DFT results

When Ru(EtCp)2 adsorbed on bare Ti(0001) (non-dissociative adsorption, θ = 0.84 nm⁻²) is calculated with r2SCAN+rVV10 (remark: partly dissociated, with a bond stretched by over 18%; may include a change of the slab's magnetic state; the slab's magnetism is unchecked; the slab's magnetism is probably much exaggerated; at best metastable, as a reacted form is lower in r2SCAN+rVV10), the shortest interfacial Ru-Ti bond, adsorbate Ru to substrate Ti is 2.61 Å, the shortest interfacial C-Ti bond, adsorbate C to substrate Ti is 2.08 Å, the shortest interfacial H-Ti bond, adsorbate H to substrate Ti is 1.99 Å, the largest change in Ru–C bond distance upon adsorption is 0.930 Å, the largest change in C–C bond distance upon adsorption is 0.139 Å and the largest change in C–H bond distance upon adsorption is 0.077 Å.